According to isotropic Eliashberg theory in r2SCAN, Hf₆TaN₈ in Fm3̄m, cubic has a superconducting transition temperature from isotropic Eliashberg theory of 10.7 K.
At the isotropic Eliashberg theory in r2SCAN level, Ti₅ON₄ in C2/m, monoclinic shows a superconducting transition temperature from isotropic Eliashberg theory of 13.3 K.
According to isotropic Eliashberg theory in r2SCAN, ScSe in P6₃/mmc, hexagonal (spin-orbit: if heavy) has a superconducting transition temperature from isotropic Eliashberg theory of 0.0 K.
At the isotropic Eliashberg theory in r2SCAN level, ZrNbN in P4/nmm (spin-orbit: if heavy) shows a superconducting transition temperature from isotropic Eliashberg theory of 1.9 K.
According to isotropic Eliashberg theory in r2SCAN, BaLa₂Sc₂Ru₂As₂O₅ in I4/mmm, tetragonal has a superconducting transition temperature from isotropic Eliashberg theory of 4.0 K.
At the Eliashberg theory (on r2SCAN's linear response, with PBEsol's spin-orbit correction) level, Si2Te3 in R-3m (spin-orbit: if heavy) shows a superconducting transition temperature from isotropic Eliashberg theory of 4.6 K, an anisotropic Eliashberg Tc (r2SCAN, with any spin-orbit correction) of 4.7 K, a total EPC strength of 0.85, a logarithmic average phonon frequency ω_log in r2SCAN, including any spin-orbit correction of 9.7 meV, a Sommerfeld constant from r2SCAN with any spin-orbit coupling correction included of 10.47 mJ/(mol K²) and a r2SCAN London penetration depth λL in the clean limit, including any SOC correction of 69 nm.
At the isotropic Eliashberg theory in r2SCAN level, YZn₁₀Al₂ in Fmmm, orthorhombic shows a superconducting transition temperature from isotropic Eliashberg theory of 0.2 K.
At the isotropic Eliashberg theory in r2SCAN level, Sc₂Tc₃Ni in R3̄m, rhombohedral (spin-orbit: if heavy) shows a superconducting transition temperature from isotropic Eliashberg theory of 2.1 K.
According to isotropic Eliashberg theory in r2SCAN, Zr₂CO in I4₁/amd, tetragonal has a superconducting transition temperature from isotropic Eliashberg theory of 6.7 K.
According to isotropic Eliashberg theory in r2SCAN, Nd₂NiRh₃Ge₄ in P4̄m2, tetragonal has a superconducting transition temperature from isotropic Eliashberg theory of 4.5 K.
According to isotropic Eliashberg theory in r2SCAN, Mg₂CdB₂ in R3̄m, rhombohedral (spin-orbit: if heavy) has a superconducting transition temperature from isotropic Eliashberg theory of 0.0 K.
At the isotropic Eliashberg theory in r2SCAN level, YZr2N3 in I4/mmm (spin-orbit: if heavy) shows a superconducting transition temperature from isotropic Eliashberg theory of 11.6 K.